DFT results

| Crystal | Space group | System | Functional | Remark | Result | observed |
|---|---|---|---|---|---|---|
| ordered Nb$_{0.25}$Ta$_{0.75}$Se$_2$ | #12 | - | DFT (PBEsol) | - | density of states within about 0.4 eV of the Fermi level 0.606 states/eV per atom | - |
| Ta2O5 | Cmmm | (010) surface, 6.5 Å film | DFT (PBEsol) | - | surface energy 0.78 J/m² | - |
| ordered Sc$_{0.25}$Al$_{0.5}$In$_{0.25}$N | #8 | - | PET-OMat-S (machine-learned potential) | - | transverse speed of sound in a polycrystal 4.037 km/s; elastic Debye temperature 610.1 K | - |
| ordered GaTe$_{0.5}$Se$_{0.5}$ | #164 | neutral point defect Cu$_{i}$, simulation box of 32 atoms | PBE+D3(BJ) | - | largest shift of a host atom 0.318 Å | - |
| orthorhombic MgSiN2 | Pna21 | O substituting for N (site 1 of 2), 12.5% O | RPBE+D3 | - | calculated widest gap near the Fermi level 1.976 eV; calculated gap between filled and empty levels 0.219 eV | undoped MgSiN2 (Pna21): band gap = 5.6 eV (X-ray emission and absorption) |
| ZrW$_2$ | #227 | neutral point defect V$_{W}$, in the tungsten-rich limit, using a cell of 24 atoms | DFT (PBEsol) | - | formation energy 4.21 eV | - |
| Nb$_4$TaC$_3$N$_2$ | #38 | - | r2SCAN meta-GGA | doubtful: it includes the strain energy of another functional's geometry | formation energy -0.73 eV per atom | - |
| 3C-silicon carbide | #216 | (110)-oriented surface, H-passivated thin film, t = 10.8 Å | DFT (PBE) | - | ionization potential 5.09 eV | - |